Calculated properties

In2Al2As3Sb (space group R3m, No. 160) was studied in optB86b-vdW (remark: doubtful: it includes the strain energy of another functional's geometry), where its ΔH_f equals -0.23 eV atom⁻¹.

Within GGA-PBEsol, LaYPdGa (space group Amm2) is found to have a DOS within ~0.2 eV of E_F of 0.811 states/eV per atom, a Fermi-surface average of v_F of 2.789 10⁵ m/s, a G_VRH of 21.76 GPa, an aggregate Young's modulus Y (VRH) of 59.25 GPa, an isotropically averaged Drude plasma energy of 2.800 eV and a direction-averaged resistivity scaling figure of merit (ρ_0λ) of 21.67 10⁻¹⁶ Ω m².

Within HSE, HfNb2N (space group P4/nmm) is found to have a DOS within ~0.2 eV of E_F of 0.517 states/eV per atom.

LaYTl2S4 (space group P2/m, No. 10) was studied in BEEF-vdW, where its ΔH_f equals -1.62 eV atom⁻¹.

Within GGA-PBEsol, Mg2Zn3O5 (space group I-4m2, No. 119) is found to have a ΔH_f of -1.96 eV atom⁻¹.

Within GFN1-xTB (tight binding), In5GaP5As (space group P3m1) (+2% biaxial strain in the (11-20) plane) is found to have an elastic strain energy of 7.061 meV/atom and a mean in-plane stress σ_∥ (positive = tensile) of 2.199 GPa.

Ga4P3Sb (space group P-43m, No. 215) was studied in HSE, where its computed lowest direct band-gap energy E_dir equals 1.103 eV.

KCd2AlS4 (space group I-42m, No. 121) was studied in r²SCAN, where its computed energy band gap equals 1.88 eV.

Within HSE, Sc2InYN4 (space group P2/m, No. 10) is found to have a computed energy band gap of 1.88 eV.

rutile titania (space group P42/mnm, No. 136) was studied in GGA-PBEsol, where its ε_∞ (isotropic average) equals 7.882, its n_∞ (orientational average) equals 2.808 and its n_e − n_o equals 0.253. Experimentally, it has an electronic permittivity of 7.37 (rutile, weighted mean over directions), a refractive index of 2.903 (rutile, at 589 nm, higher of two principal indices) and a size of the birefringence of 0.287 (rutile, mean value).

Hf2SiN (space group P63/mmc, No. 194) was studied in BEEF-vdW, where its lowest q = 0 optical phonon frequency ν_opt (minus sign if imaginary) equals 68.10 1/cm.

Zn4Ag3 (space group I4/mmm, No. 139) was studied in GGA-PBEsol, where its bulk elastic modulus equals 110 GPa.